Calculated properties

Zr6AlGaN2 (Amm2) by PBEsol => electronic DOS in a window of about ±0.2 eV centered on the Fermi energy 0.613 states/eV per atom
ScSiSe3 (Cmc21) by rev-vdW-DF2 => ΔE_f -0.91 eV per atom
CaIn2CdCl6 (R3) by PET-OMAD-S (machine-learned potential) => ΔE_f -1.36 eV per atom
In4Al2N3As3 (P3m1), under an applied pressure of 1.5 GPa by PBEsol => mean atomic volume 19.1 Å³/atom